DFT results

Q: What does HSE06-D3(BJ)//r²SCAN+rVV10 give for the reaction Bi (adatom) + Si (top layer) → Bi (top layer) + Si (adatom) (incorporation of an adatom) on clean Si(001)-2×1, strained by +1.5% in its plane (2.44 nm² cell) (remark: not checked against measurements; includes a change in the dimers' buckling and spins; includes a rearrangement of the surface)?
A: The reaction energy for incorporation (negative = exothermic) is -0.13 eV.

Q: What does RPBE//r²SCAN+rVV10 give for the reaction Mg (adatom) + Ga (top layer) → Mg (top layer) + Ga (adatom) (incorporation of an adatom) on bare GaN(10-10) surface (in-plane supercell area 1.32 nm²) (remark: not checked against measurements)?
A: The reaction energy for incorporation (negative = exothermic) is -1.04 eV.

Task: estimate the HSE06-D3(BJ)//r²SCAN+rVV10 result for the reaction Sn (adatom) + Si (top layer) → Sn (top layer) + Si (adatom) (incorporation of an adatom) on clean Si(001) 2×1 (in-plane supercell area 2.36 nm²) (remark: not checked against measurements).
Answer: reaction energy for incorporation (negative = exothermic) 0.22 eV

Q: What does rev-vdW-DF2//r²SCAN+rVV10 give for the reaction C (adatom) + Si (top layer) → C (top layer) + Si (adatom) (incorporation of an adatom) on clean Si(001)-2x1 with its in-plane lattice constant changed by −3.0% (in-plane supercell area 2.22 nm²) (remark: not checked against measurements)?
A: The reaction energy for incorporation (negative = exothermic) is -0.68 eV.

Task: estimate the r²SCAN+rVV10 result for the reaction As (adatom) + Si (top layer) → As (top layer) + Si (adatom) (incorporation of an adatom) on clean Si(001)-2×1 (2.36 nm² cell) (remark: not checked against measurements).
Answer: reaction energy for incorporation (negative = exothermic) -0.40 eV

Task: estimate the r²SCAN+rVV10 result for the reaction N (adatom) + Ge (top layer) → N (top layer) + Ge (adatom) (incorporation of an adatom) on clean Ge(001) 2×1 (in-plane supercell area 2.56 nm²) (remark: not checked against measurements; includes a rearrangement of the surface).
Answer: reaction energy for incorporation (negative = exothermic) -0.13 eV

Q: What does r²SCAN+rVV10 give for the reaction Pb (adatom) + Ge (top layer) → Pb (top layer) + Ge (adatom) (incorporation of an adatom) on clean Ge(001) 2×1 (in-plane supercell area 2.56 nm²) (remark: not checked against measurements)?
A: The reaction energy for incorporation (negative = exothermic) is 0.20 eV.

Q: What does HSE06-D3(BJ)//r²SCAN+rVV10 give for the reaction P (adatom) + Ge (top layer) → P (top layer) + Ge (adatom) (incorporation of an adatom) on clean Si(001)-(2×1) with its surface layer replaced by Ge (in-plane supercell area 2.36 nm²) (remark: not checked against measurements)?
A: The reaction energy for incorporation (negative = exothermic) is -0.56 eV.

Task: estimate the rev-vdW-DF2//r²SCAN+rVV10 result for the reaction Sn (adatom) + Sb (top layer) → Sn (top layer) + Sb (adatom) (incorporation of an adatom) on clean Si(001)-2×1, with its top layer of Sb (A_cell = 2.36 nm²) (remark: not checked against measurements; includes a rearrangement of the surface).
Answer: incorporation energy (negative if favourable) 0.65 eV

Q: What does r²SCAN+rVV10 give for the reaction Si (adatom) + In (top layer) → Si (top layer) + In (adatom) (incorporation of an adatom) on bare InN(11-20) surface (in-plane supercell area 1.40 nm²) (remark: not checked against measurements; includes a rearrangement of the surface)?
A: The reaction energy for incorporation (negative = exothermic) is -3.18 eV.

Task: estimate the r²SCAN+rVV10 result for the reaction Ge (adatom) + Si (top layer) → Ge (top layer) + Si (adatom) (incorporation of an adatom) on clean Si(001)-2x1 with its in-plane lattice constant changed by −3.0% (in-plane supercell area 2.22 nm²) (remark: not checked against measurements).
Answer: reaction energy for incorporation (negative = exothermic) 0.05 eV

Task: estimate the r²SCAN+rVV10 result for the reaction Te (adatom) + Si (top layer) → Te (top layer) + Si (adatom) (incorporation of an adatom) on clean Si(001)-2×1, strained by −1.5% in its plane (2.29 nm² cell) (remark: not checked against measurements).
Answer: reaction energy for incorporation (negative = exothermic) 0.34 eV